Simulation summary

When tetragonal titanium nickel silicide (TiNiSi2) [P4/nmm, tetragonal] is calculated with r²SCAN, the heat of formation is -0.58 eV per atom.
When monoclinic Bi1 Sb1 Te3 [C2/m, monoclinic] is calculated with r2SCAN+D3(BJ), the heat of formation is -0.19 eV per atom.
When Li2BaHfO4 [I-42m] is calculated with PBEsol, the heat of formation is -2.72 eV per atom.
When antiperovskite Mn3ZnN [Pm-3m] is calculated with HSE06, the heat of formation is -0.19 eV per atom.